Calculated properties

formula  space group  expt.  theory  ΔE_f [eV atom⁻¹]
CsLiWBr6  Pmmm  -  r²SCAN+rVV10  -1.02
Rb2Ti2O5  C2/m  -  r²SCAN+U  -2.89
AgAlSiO4  I-4  -  DFT-PBE  -2.27
Ta2RhIrSn2  I-42d  -  r²SCAN+rVV10  -0.57
Li4LaGe2  R-3m  -  DFT-r2SCAN  -0.53
C4H6S4  P-1  -  r²SCAN+D4  0.03
rubidium monoxide  P21/c  Rb2O (antifluorite, Fm-3m): formation enthalpy = -330 kJ/mol (298 K)  DFT-r2SCAN  -1.03
NaReOCl4  P1  -  r²SCAN+rVV10  -1.35
boron trioxide  P-62m  B2O3 (phase not stated): formation enthalpy = -1272.8 kJ/mol (298 K)  DFT-PBE  -2.38
Cs2MnO3  C2  -  r²SCAN+U  -1.71
rhodium trioxide  R-3c  -  DFT-r2SCAN  -0.33
sodium trifluorostannate  R3c  -  rev-vdW-DF2  -2.56
K6Co4O11  C2/m  -  r²SCAN+U  -1.32
AgHgSbSe2S  Cmc21  -  r²SCAN+rVV10  -0.16
FeBeB  P4/nmm  -  DFT-r2SCAN  -0.16
ordered ZnSn0.5Ge0.5N2  P-42m  -  DFT-r2SCAN  -0.17